When cubic HfTiZn2 (space group Fm-3m, No. 225) is calculated with PBEsol (remark: without LO-TO splitting), the ω_max(Γ) is 223 cm⁻¹. When rhombohedral Pb2SSe (space group R-3m, No. 166) is calculated with LDA, the average volume per atom is 26.3 Å³/atom. When orthorhombic Ti3VCN (space group Imm2, No. 44) is calculated with HSE06, the mean density of states in a window of roughly ±0.2 eV centred on E_F is 0.296 states/eV per atom. When rhombohedral Ti2WAl3 (space group R-3m, No. 166) is calculated with optB86b-vdW, the theoretical E_gap is 0.00 eV. When trigonal BaCa2As2 (space group P-3m1, No. 164) is calculated with SCAN, the theoretical minimum vertical band gap is 1.836 eV. Measurements on Na3UO4 (phase not stated) find a formation enthalpy of -2025.1 kJ/mol (298 K). When tetragonal Na3UO4 (space group I4/mmm, No. 139) is calculated with PBEsol, the E_form is -2.38 eV atom⁻¹. When rhombohedral Nb2GaAl3 (space group R-3m, No. 166) is calculated with r2SCAN (remark: without LO-TO splitting), the ω_max(Γ) is 542 cm⁻¹. When Ti2Ge2O7 (space group C2/m) is calculated with PBEsol, the magnetization M is 0.05 μB per atom. When orthorhombic CdZnSSe (space group Pmm2, No. 25) is calculated with SG4, the average volume per atom is 23.5 Å³/atom. When tetragonal LaHfCu2 (space group P4/mmm, No. 123) is calculated with r2SCAN+SOC, the theoretical E_gap is 0.00 eV. We ran optPBE-vdW on triclinic LuMoO4Cl (space group P-1, No. 2) (-1% biaxial strain in the (001) plane) and found that its average volume per atom is 17.0 Å³/atom. When trigonal ScAl3Ga2N6 (space group P3m1, No. 156) is calculated with PBEsol, the E_form is -1.17 eV atom⁻¹. As measured, BeSe (zincblende, F-43m) has a smallest direct gap of 5.5 eV (direct gap at zone centre). When tetragonal BeSe (space group P4/nmm, No. 129) is calculated with PBEsol+D3, the theoretical minimum vertical band gap is 4.142 eV. We ran PET-OMat-S (machine-learned potential) on tetragonal Ti3RhPt2 (space group P4/mmm, No. 123) and found that its average volume per atom is 15.4 Å³/atom. When cubic LiCu3TiTe4 (space group P-43m, No. 215) (+1.5% biaxial strain in the (111) plane) is calculated with PBEsol, the static k value is 10.6. When rhombohedral Nb2Ru3Co (space group R-3m, No. 166) is calculated with MACE-MPA-0 (machine-learned potential), the average volume per atom is 14.8 Å³/atom. We ran r2SCAN+rVV10 on trigonal Cs2PbCl6 (space group P-3m1, No. 164) and found that its E_form is -1.65 eV atom⁻¹. We ran PBEsol on orthorhombic K2AuBr2Cl2 (space group Cmmm, No. 65) and found that its mean density of states in a window of roughly ±0.2 eV centred on E_F is 0.424 states/eV per atom. When tetragonal TiIn (space group P4/mmm, No. 123) (on the lattice of TiAl) is calculated with r2SCAN+SOC, the mean density of states in a window of roughly ±0.2 eV centred on E_F is 0.599 states/eV per atom, the average band velocity magnitude at E_F is 4.488 10⁵ m/s, the free-carrier plasma energy averaged over all directions is 4.760 eV, the bare in-plane plasma frequency ω_p,ab is 5.156 eV, the c-axis Drude plasma frequency is 3.846 eV and the orientationally averaged ρλ figure of merit is 10.89 10⁻¹⁶ Ω m². We ran r2SCAN on rhombohedral Zn4SeTe3 (space group R-3m, No. 166) and found that its E_form is -0.28 eV atom⁻¹. We ran r2SCAN+rVV10 on tetragonal Mn2AlGe (space group I4mm, No. 107) (+1% uniaxial strain along [110]) (remark: doubtful: the average over energy may be far from the value at the Fermi level itself, and can even change the other way) and found that its mean density of states in a window of roughly ±0.2 eV centred on E_F is 0.587 states/eV per atom. We ran r2SCAN on tetragonal SrCa2Ag (space group P4mm, No. 99) and found that its resistivity–mean free path product in the basal plane is 18.29 10⁻¹⁶ Ω m² and its ρλ product along [001] is 18.71 10⁻¹⁶ Ω m². We ran vdW-DF-C09 on orthorhombic NbNi5 (space group Cmmm, No. 65) and found that its mean density of states in a window of roughly ±0.2 eV centred on E_F is 0.870 states/eV per atom. We ran r2SCAN on tetragonal Ag4TiS4 (space group I-42m, No. 121) and found that its harmonic average of the effective mass of holes over crystal directions is 0.956 m_e.